Simulation summary

At the DFT-LDA level, MoN2Zr (P-6m2) shows a B0 of 317 GPa.